DFT results

a shorted capacitor of polar (Pca21) Hf0.5Zr0.5O2 (001) between B-ended ZrB2(0001) electrodes, 8 cation planes thick, ordered alloy, AlB2-type ZrB2 strained to fit the film, abrupt single-domain model, polarization counted from cubic fluorite, planes counted from the interface that the polarization points away from by r2SCAN+rVV10 (remark: not checked against measurements) → LDOS at E_F (cation plane 7) 0.0018 per eV per cation, LDOS at E_F (cation plane 8) 0.044 per eV per cation
uncoated Cu2O(111) substrate, ordered monolayer of the phosphonic acid C10H6F17O3P (R-PO(OH)2 → RPO3H* + H*, R = 1H,1H,2H,2H-perfluorodecyl, H* on a surface anion), 1.61 molecules per nm², 1 per cell by BEEF-vdW on rev-vdW-DF2 geometries (remark: this kind of calculation missed its lab check; such changes were mostly too negative; a non-stoichiometric surface may be more stable; protons moved, so the layer isn't quite the equation's product; includes a rearrangement of the surface) → work function change upon coating (vacuum level shift, no band bending) -1.13 eV
short-circuited Pt(001)/BaTiO3(001)/Pt(001) capacitor with a tetragonal P4mm film, 17 cation planes thick, ending in TiO2, at -1% biaxial strain, fcc Pt strained to fit the film, abrupt single-domain model, at the interface that the polarization points away from by r2SCAN+rVV10 (remark: not checked against measurements) → surface density of contacts between the film's O and the electrode's Pt 13.0 per nm², min. contact length (film O to electrode Pt) 2.11 Å, average length of interfacial contacts between O atoms of the film and Pt atoms of the electrode 2.11 Å, surface density of contacts between the film's Ti and the electrode's Pt 26.0 per nm², min. contact length (film Ti to electrode Pt) 2.92 Å, average length of interfacial contacts between Ti atoms of the film and Pt atoms of the electrode 2.92 Å
bare CoSi2(111), ending in a Si-Co-Si trilayer, Si atom (in C2H8NSi; bonded to 2 H and N, and to Co of the surface) of reacted SiH3(NMe2) (split into C2H8NSi (on Co and Si) and H (on Co and Si)), coverage 0.91 per nm² by r2SCAN ΔSCF on r2SCAN+rVV10 geometries (remark: its lab check passed, but had no case like this; other products may be lower) → silicon 2p3/2 electron binding energy below the Fermi level after calibration against a single experimental peak 100.16 eV, ΔE_B(Si 2p3/2) relative to the substrate line 0.77 eV, initial-state component of the Si 2p3/2 binding energy shift with respect to the substrate line 0.04 eV, screening component of the substrate-referenced silicon 2p3/2 binding-energy shift 0.73 eV
rhombohedral-stacked MoSe2 bilayer in the AbA BcB configuration, at -4% biaxial strain, sites lettered from the bottom, anions in capitals by optB86b-vdW (remark: not checked against measurements) → VBM energy with the top-side vacuum level set to zero -5.319 eV, E_C − E_vac,top -4.200 eV
surface reaction CH2CCCHCHCHCO_ads → CH2CCCHCHCH_ads + CO_ads over Rh(211) by harmonic transition-state theory on RPBE//rev-vdW-DF2 → log10(k_f/s⁻¹) at 200 °C 7.3, log10(k_f/s⁻¹) at 300 °C 8.4, log10(k_f/s⁻¹) at 400 °C 9.2, 300 °C reverse rate constant per site at unit coverages, log10(k/s⁻¹) 0.3
amorphous In-Ga-Zn oxide (In:Ga:Zn = 1:1:4), Ga atom (bonded to 4 O; 3.26 Å from the defect) at interstitial H (charge -1; as a hydroxyl; nearest metals Zn at 2.4 Å, Zn at 2.5 Å, Ga at 2.5 Å, Ga at 2.8 Å and In at 3.2 Å) by DFT (r2SCAN) (remark: such values missed their lab check; a learned potential made the glass; it may ionize in a larger cell; metals trap two of the electrons, and in HSE06 such forms are almost never as stable as charge +1; includes a lasting rearrangement of the glass) → ⁷¹Ga NMR quadrupolar coupling parameter C_Q -9.5 MHz, quadrupole asymmetry parameter η 0.24
a (110) superlattice of perovskite SrTiO3 and CaZrO3, 1 and 1 cation planes in turn, stress-free, space group Ccc2 by r2SCAN+rVV10 (remark: not checked against measurements) → mean Sr–X distance (X = bonded atom) 2.689 Å, shortest Sr bond length 2.479 Å, effective coordination number (ECN) of strontium 9.5, Δr_max(Sr) from the ideal site 0.24 Å, mean Ca–X distance (X = bonded atom) 2.423 Å, shortest Ca bond length 2.323 Å
Si(100)-(2×1), with one H on each dimer atom, etch step (*O)(*Si)(*SiH)SiF + HF(g) → (*O)(*Si)SiF2 + *SiH2 (HF breaking the Si-Si dimer bond; O inserted in one of its back bonds), 1.18 nm² cell by transition-state theory on HSE06-D3(BJ)//r2SCAN+rVV10 (remark: r2SCAN+rVV10 missed its lab check on barriers) → base-10 logarithm of the forward rate per unoccupied site in s⁻¹, from the gas at 1 Torr, 25 °C -17.5, base-10 logarithm of the forward rate per unoccupied site in s⁻¹, from the gas at 1 Torr, 250 °C -8.6, base-10 logarithm of the forward rate per unoccupied site in s⁻¹, from the gas at 1 Torr, 600 °C -3.8, base-10 logarithm of the forward rate constant in s⁻¹ at 25 °C, with the adsorbed state as the initial state -12.7, base-10 logarithm of the forward rate constant in s⁻¹ at 250 °C, with the adsorbed state as the initial state -2.0, base-10 logarithm of the forward rate constant in s⁻¹ at 600 °C, with the adsorbed state as the initial state 3.7
oxidative addition reaction MoCl4 + H2 → MoH2Cl4 in the gas phase by PW6B95-D3(BJ) on a saddle from the learned potential OrbMol-v2 (remark: not checked against measurements; DFT didn't confirm this saddle) → transition-state electronic energy relative to the separated reactants (triplet path) 259.2 kJ/mol
ZnO (P63mc), slip by 1/3[-12-10] on (10-10), between atomic planes 0.93 Å apart, between its closer planes by LDA on r2SCAN geometries (remark: not checked against measurements) → unstable stacking fault energy γ_usf with in-plane relaxation also allowed 1617 mJ/m²
OH-covered amorphous SiO2 (4.1 nm⁻²), etch step (*O)2SiF2 + HF(g) → (*O)SiF3 + *OH (HF breaking the Si-O back bond, with a neighbouring group of the surface as the proton's relay; once the site has reacted with 1 HF), at a site where one Si atom starts bonded to F at 1.57, F at 1.58, O at 1.59, O at 1.61 Å, 1.45 nm² cell by r2SCAN+rVV10 (remark: one patch of a glass that a learned potential made; one site of one small amorphous model; the surface is metastable, as it has a lower form) → lower bound on the imaginary frequency of the transition state 1077 cm⁻¹
gaseous SnF4(thf)⁺, doublet, in loosely held pieces, cation of: tetrafluoro(tetrahydrofuran)tin by ωB97X-D3(BJ) → zero-point energy 3.363 eV
elementary step AlI2* → AlI* + I* at the Al/Co-terminated (110) surface of CoAl by r2SCAN+rVV10//rev-vdW-DF2 (remark: the same calculation in rev-vdW-DF2 missed its lab check; a bond is so stretched that an adsorbate may be little more than its pieces; the slab's lower magnetic state isn't used) → energy barrier for the surface reaction from the adsorbed initial state 0.20 eV
zircon-type ZrSiO4, V(Zr) center, charge -3, spin 1/2, about Cs symmetry, nucleus: O with 1 Si at 1.69 Å and 1 Zr at 2.37 Å, with the most spin by r2SCAN on HSE06 geometries (remark: this charge is never the stable one; the state is in doubt; in a test radical the isotropic part was over 25% off the all-electron value) → isotropic hyperfine parameter a for ¹⁷O -85.2 MHz, ¹⁷O dipolar hyperfine coupling T (A∥ = a_iso + 2T) -118 MHz
A15 Mo3Al (Pm-3n) by optB88-vdW//rev-vdW-DF2 → E_form -0.23 eV per atom